Crystal & Symmetry & Method & Remark & Result & experimental value \\
\hline
Zn2CoWO6 & R3 & r²SCAN+U & - & volume 10.7 Å³/atom & - \\
CoO & P63/mmc & r²SCAN+U & - & calculated E_gap 2.54 eV & - \\
ScOCl & P4/nmm & rev-vdW-DF2 & - & heat of formation -3.08 eV per atom & ScOCl (Pmmn): formation enthalpy = -957.3 kJ/mol, or -3.307 eV/atom (298 K) \\
Mn2FeOF5 & Pca21 & r²SCAN+U & - & density 4.23 g cm⁻³ & - \\
P2S18 & P-1 & r²SCAN+D4 & - & volume 26.5 Å³/atom & - \\
CaPb4Te5 & I4/mmm & r²SCAN+rVV10 & - & volume 33.9 Å³/atom & - \\
LiScCl3 & Fddd & a study of an altermagnet's splitting in HSE06 (with r²SCAN's k-mesh correction) & - & HSE06 mean altermagnetic band splitting 0.123 eV & - \\
Na2AuSb & Cmcm & r²SCAN+rVV10 & - & density 6.03 g cm⁻³; ΔE vs. competing phases -45 meV atom⁻¹; cohesive energy 2.73 eV per atom & - \\
SrPdPb & P-62m & DFT (r2SCAN) & - & density 8.61 g cm⁻³; cohesive energy 3.56 eV per atom; DOS(E_F) 0.449 per eV per atom & - \\
CaBi2S4 & I-42d & r²SCAN+rVV10 & - & heat of formation -0.97 eV per atom & - \\
Nd2SiSe & I41/amd & r²SCAN+rVV10 & 4f moments left out & net spin moment 0.00 μB/atom & - \\
BaCa(CO3)2 & P21/m & DFT (r2SCAN) & - & calculated E_gap 5.39 eV & - \\